1. a-SiO2, one CO2 molecule, transition state with closest guest–host pair C···O at 2.62 Å, in one cell's bottleneck, bounded by a ring of 8 Si plus 8 O and centred 2.31 Å from the nearest atom of the glass without the guest: r2SCAN+rVV10 (remark: a learned potential made the glass) net charge of the molecule from Bader analysis -0.03 e, maximum bond length in the molecule 1.168 angstrom, maximum displacement magnitude among the glass matrix atoms 0.54 angstrom, glass deformation energy E_def 0.40 eV